DFT results

melt-quenched amorphous InGaZnO4 (quench rate 270 K/ps), O atom (bonded to 1 In and 2 Zn; 3.54 Å from the defect) at interstitial H (charge -1; as a hydroxyl; nearest metals Zn at 2.5 Å, Ga at 2.6 Å, Zn at 2.6 Å, Ga at 2.8 Å and In at 2.8 Å) by DFT (r2SCAN) (remark: such values missed their lab check; a learned potential made the glass; it may ionize in a larger cell; metals trap two of the electrons, and in HSE06 such forms are almost never as stable as charge +1) -> ¹⁷O NMR quadrupolar coupling parameter C_Q 5.07 MHz, η (EFG) 0.65